| Crystal | Space group | System | Theory | Result |
|---|---|---|---|---|
| RbLiScHfO3N | Pmma | - | DFT-HSE06 | calculated direct gap Eg^dir 3.79 eV |
| NaAgMgZnGa2S6 | C2 | (10-1) surface | DFT-r2SCAN | specific surface energy 0.5 J/m2 |
| ScSbSe3 | R3m | H interstitial | the study of a defect (r2SCAN+rVV10, against HSE06's band edges) | mid-gap defect formation energy in the most favourable chemical-potential limit 1.50 eV |
| ordered PtIn0.75Ga0.25 | Pmm2 | - | DFT (LDA) | density ρ 13.27 g/cm^3; formation energy ΔEcp relative to the most competing phases 34 meV per atom; electronic DOS g(EF) 0.28 per eV per atom |